With rev-vdW-DF2//r²SCAN+rVV10, we obtain for the reaction SiMe2(nBu)(NMe2) → SiC8H21N(H)* (in which the surface's O-H bond parts, with what it took from the surface in brackets; SiMe2(nBu)(NMe2) = butyl(dimethylamino)dimethylsilane) on amorphous SiO2 with 4.1 OH per nm² (1.45 nm² cell) (remark: r2SCAN+rVV10 missed its lab check on barriers; one patch of a glass that a learned potential made; the saddle may be that of another motion; the slab has a lower form) an energy barrier with respect to the adsorbed state of 0.46 eV and a transition-state energy referenced to the reactants at infinite separation of -0.71 eV.
Calculations on the etch step (*Si)2(*SiH)Si(OCH3) + HF(g) → (*Si)2SiF(OCH3) + *SiH2 (HF breaking the Si-Si dimer bond) on (100) silicon with a 2×1 dimer reconstruction and every dimer atom singly H-terminated (in-plane cell area of 1.18 nm²) with RPBE//r²SCAN+rVV10 (remark: r2SCAN+rVV10 missed its lab check on barriers) yield a reaction barrier measured from the adsorbed initial state of 1.62 eV, a ΔE‡ measured from the separated reactants of 1.43 eV and an energy barrier for the reverse reaction of 2.34 eV.